Calculated properties

crystal	symmetry	system	functional	remark	result
tetragonal CuInGeS4	I-4, #82	neutral copper antisite on the germanium site (CuGe), 35-atom simulation cell	GGA-PBE	doubtful	total spin moment m_s of the cell 0.471 μ_B; maximum local spin moment 0.087 μ_B
fcc Pt	-	substitutional nickel (NiPt), doped with 12.5% nickel	LDA	doubtful	total spin moment m_s of the cell 0.000 μ_B
willemite-II Si3N4	-	carbon atom occupying a nitrogen lattice site (CN), doped with 6.25% carbon	revPBE+D3(BJ)	-	total spin moment m_s of the cell 1 μ_B; maximum local spin moment 0.709 μ_B
rock-salt SrO	-	silver atom occupying a strontium lattice site (AgSr), doped with 25% silver	GGA-PBEsol	doubtful	total spin moment m_s of the cell 0.168 μ_B; maximum local spin moment 0.049 μ_B
orthorhombic Ca3SnSe4	Pmmm, #47	neutral tin antisite on the selenium site (SnSe) (site 3 of 3), 32-atom simulation cell	r²SCAN	doubtful: the moment doesn't fit the electron count, so bands are partly filled on this k-mesh	total spin moment m_s of the cell 1.333 μ_B; maximum local spin moment 0.381 μ_B
trigonal ordered AlSe0.625S0.375	P3m1, #156	tin atom occupying an aluminum lattice site (SnAl) (site 5 of 8), 1 out of 24	rev-vdW-DF2	doubtful	total spin moment m_s of the cell 0.369 μ_B; maximum local spin moment 0.029 μ_B
monoclinic ZrO2	P21/c, #14	niobium atom occupying a zirconium lattice site (NbZr), doped with 25% niobium	LDA	doubtful: the moment doesn't fit the electron count, so bands are partly filled on this k-mesh	total spin moment m_s of the cell 0.863 μ_B; maximum local spin moment 0.513 μ_B
rhombohedral B6P	R-3m, #166	neutral boron vacancy (VB) (next to 5 B and 1 P), 28-atom simulation cell	GGA-PBEsol	doubtful	total spin moment m_s of the cell 0.007 μ_B; maximum local spin moment 0.001 μ_B